Formula, Symmetry, System, Functional, Remark, Result
calcium-ferrite-type CaCo₂O₄, -, "Cl_O, crystallographic site 4c, frac. coords. [0.3, 0.25, 0.85]", r²SCAN with HSE06 band edges, further charges may be stable, number of unpaired electrons in the +1 charge state 0.00; number of unpaired electrons in the 0 charge state 1
La₃CuSnSe₇, P6₃, Hᵢ, r²SCAN+rVV10 with HSE06 band edges, further charges may be stable, (+1/-1) defect level above the top of the valence band 1.09 eV; (+1/-1) defect level below the bottom of the conduction band 1.09 eV
NaCuZr₂F₁₁(010), P1̄, "CuF₂ termination above F, from the bulk band edges", r2SCAN, -, E_vac − E_VBM 8.20 eV
Ca₂BiO₂(AsO₄), Cmc2₁, V_Ca, r²SCAN with HSE06 band edges, -, number of unpaired electrons in the +2 charge state 2; number of unpaired electrons in the +1 charge state 1; number of unpaired electrons in the 0 charge state 0.00; number of unpaired electrons in the -1 charge state 1; number of unpaired electrons in the -2 charge state 0.00